amorphous InGaZnO4 (cooled at 270 K/ps), O atom (bonded to 1 Ga and 3 Zn at 1.88 to 2.03 Å), defect-free, quenched sample 6 by LAK on r2SCAN geometries (remark: such values missed their lab check; a learned potential made the glass) → ¹⁷O quadrupole coupling constant (C_Q) 1.99 MHz
alpha-quartz SiO2, Fe incorporated on the Si sublattice, under the most favourable growth conditions for the dopant, Δμ_Fe = -2.59 eV and Δμ_Si = -6.86 eV relative to the elemental phases by r2SCAN with HSE06 band edges (remark: an unsure finite-size correction; not checked against measurements) → formation energy at the VBM for charge state -2 12.40 eV